DFT results

[r²SCAN] (111)-oriented cubic CoNi7 surface (Fm-3m): surface energy = 2.15 J m-2